Calculated properties

## Ca-Zr-Ti-Ir compound CaZrTiIr2 (I-4m2)
r2SCAN results
average interband ε₂ between 800 and 2500 nm: 21